formula & space group & functional & volume [Å³ per atom] \\
\hline
RbNbO(P$_2$O$_7$) & P2$_1$/c & r2SCAN meta-GGA & 15.6 \\
Ti2ZnB2 & P-6m2 & r2SCAN meta-GGA & 11.9 \\